Simulation summary

Formula & Symmetry & System & Method & Remark & Result \\
\hline
S$_2$Se$_2$TaW & P3m1 & P$_\text{S}$ (next to 3 W), 25% P doping & r²SCAN+D3(BJ) & - & avg. dopant–NN distance (3 neighbors) 2.295 angstrom; atomic volume change ΔΩ/Ω$_0$ -3.317 % \\
H$_2$NaO$_2$Rb & Pm & Ag$_\text{Na}$, substituted fraction x = 1/6 & DFT-PBEsol & - & avg. dopant–NN distance (3 neighbors) 2.158 angstrom; atomic volume change ΔΩ/Ω$_0$ -5.211 % \\
BaSi2 & P6/mmm & Ge substituting for Si, 1 in 24 & DFT-PBEsol & - & avg. dopant–NN distance (3 neighbors) 2.456 angstrom \\
MoTe$_8$W$_3$ & P-6m2 & As$_\text{Te}$ (site 1 of 4), 12.5% As doping & r²SCAN+rVV10 & - & avg. dopant–NN distance (3 neighbors) 2.504 angstrom \\
shandite-type Ni$_3$S$_2$Sn$_2$ & - & Te$_\text{S}$, substituted fraction x = 1/8 & DFT-PBEsol & doubtful & avg. dopant–NN distance (3 neighbors) 2.445 angstrom \\
GeN$_8$Si$_4$Sn & Pm & S$_\text{N}$ (site 4 of 8), 6.25% S doping & DFT-PBEsol & - & avg. dopant–NN distance (3 neighbors) 2.258 angstrom; atomic volume change ΔΩ/Ω$_0$ 3.528 % \\
PdPtSe$_2$Te$_2$ & Pm & I$_\text{Te}$ (next to 2 Pd and 1 Pt), substituted fraction x = 1/8 & DFT (r2SCAN) & doubtful & avg. dopant–NN distance (3 neighbors) 2.708 angstrom \\
MoSe$_6$Te$_2$W$_3$ & Pmm2 & I$_\text{Te}$, substituted fraction x = 1/4 & PBE+D3(BJ) & doubtful & avg. dopant–NN distance (3 neighbors) 2.743 angstrom \\
hP12-WB2 & P63/mmc & Cl substituting for B (site 3 of 3), 4.17% Cl & DFT-PBE & - & avg. dopant–NN distance (3 neighbors) 2.525 angstrom; atomic volume change ΔΩ/Ω$_0$ 16.18 % \\
silver(I) iodate & P6$_3$ & W$_\text{I}$, 25% W doping & DFT (r2SCAN) & doubtful & avg. dopant–NN distance (3 neighbors) 1.788 angstrom \\
ZrSn3S8 & C2/m & Sb substituting for S (site 3 of 4), 6.25% Sb & r²SCAN+D3(BJ) & - & avg. dopant–NN distance (3 neighbors) 2.751 angstrom; atomic volume change ΔΩ/Ω$_0$ 6.077 % \\
Hf$_3$N$_4$O$_6$Ti$_3$ & Amm2 & P$_\text{O}$ (next to 1 Hf and 2 Ti), substituted fraction x = 1/18 & DFT (r2SCAN) & doubtful: the cells may differ in a second way, such as a distortion that only some of them made, so their differences needn't come from the stated change & avg. dopant–NN distance (3 neighbors) 2.135 angstrom \\
beta-trisilicon tetranitride & P6$_3$/m & O$_\text{N}$ (site 1 of 2), substituted fraction x = 1/16 & DFT-PBEsol & - & avg. dopant–NN distance (3 neighbors) 1.806 angstrom; atomic volume change ΔΩ/Ω$_0$ 0.831 % \\